Q: What does r²SCAN give for YGaAl2 in P4/mmm (remark: doubtful)?
A: The avg. Fermi velocity vF is 7.135 10⁵ m/s.